DFT results

We ran r2SCAN+SOC on positive charge carriers (holes) in BaNiN3 [C2/m] (remark: The undoped crystal's own electrons and holes change the coefficient by 10 μV/K or more up to 10¹⁹ per cm³ at 600 K and up to 10²⁰ at 900 K, and the second set's often at heavier doping and lower temperature too. Those values, of which some even have their sign reversed, hang on the gap, and on giving electrons and holes the same relaxation time. r2SCAN usually makes a gap too narrow. HSE06 gives these bands a gap of 1.66 eV; The holes are so heavy that they may hop rather than move in bands, which the calculation assumes) and found that its maximum PF/τ at room temperature is 11 ×10¹⁰ W/(m K² s), its maximum PF/τ at 600 K is 10 ×10¹⁰ W/(m K² s) and its maximum PF/τ at 900 K is 9.2 ×10¹⁰ W/(m K² s).
When Ag2MnF6 [P-3] is calculated with r2SCAN+U, the net magnetic moment μ is 0.33 μB/atom.
When AcOCl [P4/nmm] (calculated at 300 K) is calculated with r²SCAN, the median phonon group velocity (heat-carrying modes, minimum-κ direction) is 1.4 km s⁻¹ and the median heat-carrier lifetime in the least thermally conductive direction is 14 ps.
When Sr2VO3(PO4) [Cm] is calculated with r²SCAN (remark: without LO-TO splitting), the top zone-centre optical mode is 1074 cm-1.
When n-type carriers in Pb9TiO11 [P4] is calculated with r2SCAN+SOC, the absolute Seebeck coefficient S(T = 900 K) at doping level N = 1e+18 cm⁻³ is -598 uV/K, the absolute Seebeck coefficient S(T = 900 K) at doping level N = 1e+19 cm⁻³ is -402 uV/K, the absolute Seebeck coefficient S(T = 900 K) at doping level N = 1e+20 cm⁻³ is -217 uV/K and the absolute Seebeck coefficient S(T = 900 K) at doping level N = 1e+21 cm⁻³ is -84 uV/K.
We ran r2SCAN+SOC on n-type carriers in Ba2GeSe2S2 [P2_1/m] and found that its maximum PF/τ at room temperature is 4.4 ×10¹⁰ W/(m K² s), its maximum PF/τ at 600 K is 12 ×10¹⁰ W/(m K² s) and its maximum PF/τ at 900 K is 19 ×10¹⁰ W/(m K² s).
We ran r²SCAN on La3AuO6 [P2/m] and found that its ν of the strongest IR band is 260 cm-1, its IR intensity of the most intense mode is 1400 km/mol, its total integrated IR intensity is 8129 km/mol and its highest polar longitudinal optical phonon frequency is 660 cm-1.
We ran r2SCAN+rVV10 on Cs2Pd3S4 [Fmmm] (calculated at 600 K) and found that its median phonon mean free path for heat conduction is 5.7 nm, its v_median of heat-carrying phonons is 1.7 km s⁻¹ and its median relaxation time of heat-carrying phonons is 3.6 ps.
When MgZn2MoN4 [I-42m] is calculated with r²SCAN, the highest polar longitudinal optical phonon frequency is 826 cm-1.
We ran r2SCAN+rVV10 on RbAgSe4 [P212121] (at 300 K) and found that its size of cubic forces relative to harmonic forces in per cent for classical thermal motion is 26, its four-phonon percentage of the total scattering rate of heat-carrying phonons is 10 and its percentage contribution of tunneling to thermal conductivity is 27.
When SbSe2 [C2/m] is calculated with r2SCAN+rVV10 and r2SCAN, the Fröhlich α (electrons) is 0.950, the polaron binding energy for electrons is 15 meV, the electron-polaron mass m_pol is 0.29 mₑ and the mean polar LO phonon energy is 16 meV.
We ran r²SCAN on SrTe2F11 [Ibam] (remark: has imaginary modes) and found that its maximum imaginary frequency in the phonon spectrum (given as negative) is -289 cm-1 and its maximum phonon frequency is 659 cm-1.